DFT results

Q: What does TASK give for an O vacancy near the interface of Al2O3 on In-terminated InP(001) (0.1 Å into the amorphous Al2O3 from interface 1, the upper cation-terminated (001) face of InP against Al2O3) (remark: one site in one model; one charge is only metastable; includes a wider rearrangement of the stack; the same calculation in HSE06 missed its lab check)?
A: The transition level above valence band of InP (+1/0) is -0.10 eV and the transition level above valence band of InP (-1/-2) is 2.18 eV.